Calculated properties

BeClI (space group Immm) was studied in rev-vdW-DF2, where its V/N equals 29.6 Å³ per atom. Within r2SCAN, CsRb2LuF6 (space group P21) is found to have a V/N of 21.1 Å³ per atom.